Computed values

Q: What does r2SCAN shifted to the HSE06 gap give for InHfSbO6 in P-31c?
A: The onset of direct absorption at 1 per μm is 4.12 eV, the theoretical onset above band gap is 0.14 eV, the onset of direct absorption at 10 per μm is 5.44 eV, the direct absorption at 589 nm is 0.00 per μm and the efficiency of an ideal solar cell 0.5 μm thick by direct absorption is 0.0 %.

Q: What does DFT-r2SCAN give for VWSn in I4/mmm?
A: The magnetisation is 0.17 T and the spin polarisation at Fermi level is -43 %.

Q: What does DFT-r2SCAN give for La2Pd2Ag3 in C2/m?
A: The unscreened plasma energy of free electrons is 3.66 eV, the least unscreened plasma energy over polarisations is 2.78 eV, the lowest plasmon is 9.61 eV, the plasmonic quality −ε1/ε2 at 633 nm is 0.11, the sunlight absorbed by an opaque piece is 45 % and the daylight through a 10 nm film is 36 %.

Task: estimate the r2SCAN+rVV10 result for IrV2Se6 in P-1.
Answer: electrons per atom (filled shells, Ir 5d) 7.6, band centre from the Fermi level (filled shells, Ir 5d) -3.34 eV, electrons per atom (filled shells, V 3d) 3.8, band centre from the Fermi level (filled shells, V 3d) -2.18 eV, electrons per atom (filled shells, Se 4p) 4.3 and band centre from the Fermi level (filled shells, Se 4p) -3.20 eV

Q: What does DFT-r2SCAN give for Ba2SrMg in P4/mmm?
A: The shear modulus is 8.2 GPa, the Young's modulus is 20.0 GPa, the Poisson ratio is 0.23, the density is 3.05 g/cm³, the hydrostatic bulk modulus is 12.2 GPa and the universal anisotropy index is 0.60.

Task: estimate the r2SCAN+rVV10 result for C14H14BrN in P-1.
Answer: hole mass (along [1−10]) 1.4 m_e and hole mass (at 6° from [110]) 30 m_e

Q: What does DFT-r2SCAN give for AlAm3S6 in Cmc21?
A: The states at Fermi level with spin-orbit coupling is 0.51 per eV per atom.

Task: estimate the r2SCAN+U result for Ca2NiVO6 in P21/m.
Answer: nearest neighbours (V–O) 1.85 Å, nearest neighbours (Ni–O) 1.91 Å and nearest neighbours (Ca–O) 2.29 Å